Calculations on the tantalum niobium tungsten sulfide TaNbW2S8 (space group #187) with v2-sregTM yield an average DOS within approximately ±0.4 eV of the Fermi level of 0.355 states/eV per atom.

Calculations on ZnLaAsN (space group #186) with HSEsol yield an average DOS within approximately ±0.4 eV of the Fermi level of 0.656 states/eV per atom.

With HSE06, we obtain for the neutral silver vacancy (next to 4 Ag, 4 Al and 4 Cu) in intermetallic Ag4CuAl3 (space group #10) (32-atom cell, chemical potentials of the pure elements) (remark: doubtful: it includes the strain energy of another functional's geometry) an energy of formation of 0.76 eV.

With PBEsol, we obtain for a zinc-for-platinum substitution in intermetallic MnPtCu2 (space group #123) (on 1 of 8 sublattice sites) an average DOS within approximately ±0.4 eV of the Fermi level of 0.514 states/eV per atom, a near-EF spin polarization of -46.78 %, a total spin moment ms of the cell of 35.2 μB and a largest local magnetic moment (spin contribution) of 3.818 μB.

With HSEsol, we obtain for the (110) surface of Y2RuNi (space group Fm-3m) (9.5 Å film) (remark: doubtful: it includes the strain energy of another functional's geometry) an E_surf of 1.54 J/m².

Calculations on a (11-20)-oriented intermetallic Sr2AuAl surface (space group #160) (t_film = 9.0 Å) with r2SCAN yield a workfunction of 2.94 eV.

Calculations on the tin silicide SnSi (space group #4) with SCAN0 yield a strong-absorption onset (α = 10 μm⁻¹) of 2.083 eV, a reflectivity at 589 nm of 51.00 %, a refractive index at 589 nm of 5.951, an extinction coefficient at 589 nm of 0.515, a refractive index at 193 nm of 1.004 and an extinction coefficient at 193 nm of 2.911.

Calculations on TiMnSb (space group P4/nmm) with PBEsol+DMFT yield a largest persistent d-electron local moment in the paramagnet of 0.315 μB, a max. d-shell μ_inst of 1.966 μB and an effective mass enhancement of 1.375.

Calculations on SnCo4Mn4Ti4Ge3 (space group #215) with HSE06 yield a computed E_gap of 1.14 eV.

With HISS, we obtain for the (110) surface of RuIr8 (space group I4/mmm) (22.9 Å film) a computed E_gap of 0.00 eV.

With N12, we obtain for L21 InCu2Gd (remark: doubtful: it includes the strain energy of another functional's geometry) a formation enthalpy of -0.30 eV/atom.

Calculations on a (110)-oriented intermetallic HfAuAg surface (space group #123) (t_film = 5.0 Å) with r2SCAN+SOC (remark: doubtful: it includes the strain energy of another functional's geometry) yield an E_surf of 1.24 J/m².

Calculations on a (10-10)-oriented intermetallic Ru3CuAl2 surface (space group #164) (t_film = 3.6 Å) with HSE12s yield a workfunction of 4.40 eV.

With vdW-DF-C09, we obtain for Sn14SiC (space group #121) an average DOS within approximately ±0.4 eV of the Fermi level of 0.191 states/eV per atom.

With LDA, we obtain for the magnesium cadmium telluride MgCd3Te4 (space group #8) a computed E_gap of 0.91 eV.

Calculations on a niobium-for-titanium substitution (site 1 of 5) in titanium tantalum nitride Ti5Ta3N4 (space group #99) (on 1 of 20 sublattice sites) with r2SCAN+SOC yield an average DOS within approximately ±0.4 eV of the Fermi level of 0.635 states/eV per atom.

Calculations on a (101)-oriented slab of intermetallic Ca3La4 (~11 Å slab cut parallel to {771} of the cubic parent structure, with Li occupying the outermost Ca sites) with HSE06 (remark: doubtful: this k-mesh is coarse for a metal) yield a workfunction of 2.89 eV.

With BLYP, we obtain for a (100)-oriented intermetallic Sr6MgAg surface (space group #139) (t_film = 14.3 Å) (remark: doubtful: it includes the strain energy of another functional's geometry) an E_surf of 0.40 J/m².

Calculations on a (101)-oriented slab of Ti4SiBi2 (≈9-Å-thick layer with the outermost Ti substituted by Zr, indices in the ordered crystal's lattice basis) with PBEsol yield an average DOS within approximately ±0.2 eV of the Fermi level of 1.183 states/eV per atom.

Calculations on intermetallic Ru2RhCo3 (space group #156) with r2SCAN yield a stiffness matrix element C13 of 162.1 GPa, a stiffness matrix element C33 of 443.4 GPa, a stiffness matrix element C44 of 97.07 GPa, a largest local magnetic moment (spin contribution) of 2.024 μB, a Poisson's ratio from the Hill-averaged bulk and shear moduli of 0.307 and a longitudinal wave speed cL in a polycrystal of 6.132 km/s.

With HSE06, we obtain for the (010) surface of Ni3CuSn3 (space group Cm) (8.1 Å film) a computed E_gap of 0.00 eV.

With PBEsol, we obtain for a neutral sulfur self-interstitial in barium sulfide Ba2S (space group #129) (24-atom host supercell, Ba-rich regime) an energy of formation of 0.08 eV.

Calculations on a hafnium-for-tantalum substitution (site 1 of 2) in 1T'-TaTe2 (space group #12) (on 1 of 9 sublattice sites) with r2SCAN+D3(BJ) yield an average DOS within approximately ±0.4 eV of the Fermi level of 0.394 states/eV per atom.

With PBEsol, we obtain for a neutral hydrogen interstitial defect in barium magnesium bismuth oxide Ba2MgBiO6 (space group #225) (30-atom simulation cell) an average DOS within approximately ±0.4 eV of the Fermi level of 0.625 states/eV per atom.